Computed values

Ba₂NiMnO₆ [P-3m1], neutral O-site vacancy (V_O), O-rich chemical potentials; r2SCAN+U; ΔEf: 2.21 eV
HgCl₂ (210) [Pnma]; r2SCAN+rVV10; IE (semilocal DFT): 7.96 eV; electron affinity (semilocal DFT): 4.67 eV
ilmenite-type TiSnO3 [R-3]; vdW-DF-cx; area-normalized exfoliation energy: 14.4 meV/Å²
fourfold vacancy beside Sn and Sc in ZrO2 at Δμ(O) = −2 eV; VASP (PBEsol, Makov-Payne); adiabatic detrapping energy of the first captured electron: 1.28 eV; ionic relaxation energy for the first excess electron: 1.38 eV; U value of the defect: -0.605 eV